First-principles data

Co5 Ga2 Ti1 (space group #139) | r2SCAN | magnetization M 0.87 Bohr magnetons per atom
Ba5PdI4 (space group C2/m) | r²SCAN+rVV10 | magnetization M 0.00 Bohr magnetons per atom
Fe3 Mn1 Rh4 (space group #123) | r2SCAN | magnetization M 2.29 Bohr magnetons per atom
Y2Cr4Ga3N3 (space group C2/c) | r2SCAN | magnetization M 0.00 Bohr magnetons per atom
Fe1 Ni2 Rh1 (space group #123) | r2SCAN | magnetization M 1.38 Bohr magnetons per atom
Np1 Rb3 Se6 Y2 (space group #12) | r²SCAN+rVV10 | magnetization M 0.00 Bohr magnetons per atom
Ag2 Cl1 F2 (space group #70) | r2SCAN | magnetization M 0.00 Bohr magnetons per atom
Gd1 La4 Se5 (space group #166) | r²SCAN+rVV10 | magnetization M 0.00 Bohr magnetons per atom
Ga2 Sc8 Zn1 (space group #12) | r2SCAN | magnetization M 0.00 Bohr magnetons per atom
Ac1 Ca1 Cr2 O8 (space group #119) | r²SCAN+U | magnetization M 0.00 Bohr magnetons per atom
BaMg3Cu (space group Pm-3m) | r2SCAN | magnetization M 0.18 Bohr magnetons per atom
Al1 Co1 Zr1 (space group #189) | r2SCAN | magnetization M 0.10 Bohr magnetons per atom
MgZrAu (space group P-62m) | r2SCAN | magnetization M 0.00 Bohr magnetons per atom
Co2 Fe3 Rh1 (space group #123) | r2SCAN | magnetization M 2.34 Bohr magnetons per atom
Ag2 Cd1 Cl6 (space group #14) | r²SCAN+rVV10 | magnetization M 0.00 Bohr magnetons per atom
I4 K3 Ra1 (space group #194) | r²SCAN+rVV10 | magnetization M 0.12 Bohr magnetons per atom
Fe5Co3 (space group Pmmm) | r2SCAN | magnetization M 2.40 Bohr magnetons per atom
KSeF6 (space group R-3m) | r2SCAN | magnetization M 0.00 Bohr magnetons per atom
Au4 In1 Ti3 (space group #123) | r2SCAN | magnetization M 0.44 Bohr magnetons per atom
Br7 Np1 Tl3 (space group #8) | r²SCAN+rVV10 | magnetization M 0.27 Bohr magnetons per atom
LiMn2TiO6 (space group P1) | r²SCAN+U | magnetization M 0.70 Bohr magnetons per atom
Eu3 Rh1 (space group #62) | r2SCAN | magnetization M 5.50 Bohr magnetons per atom
Co1 Ga1 Ni1 Zn1 (space group #216) | r2SCAN | magnetization M 0.00 Bohr magnetons per atom
La1 Mg4 Sc1 (space group #8) | r2SCAN | magnetization M 0.05 Bohr magnetons per atom
Br2 Cl1 K1 Mn1 (space group #123) | r²SCAN+U+rVV10 | magnetization M 0.00 Bohr magnetons per atom
Co9 La1 Mg2 (space group #166) | r2SCAN | magnetization M 1.16 Bohr magnetons per atom
Ca3Ni8Cu (space group R-3m) | r2SCAN | magnetization M 0.23 Bohr magnetons per atom
Cu4 Mn1 Zn1 (space group #12) | r2SCAN | magnetization M 0.00 Bohr magnetons per atom
CaFe3Si4O12 (space group C2) | r²SCAN+U | magnetization M 0.00 Bohr magnetons per atom
Fe1 Ru4 Sc3 (space group #123) | r2SCAN | magnetization M 0.00 Bohr magnetons per atom
Cl6 Cs2 Cu1 Sr1 (space group #139) | r²SCAN+rVV10 | magnetization M 0.00 Bohr magnetons per atom
B4 Co1 Fe3 (space group #6) | r2SCAN | magnetization M 0.00 Bohr magnetons per atom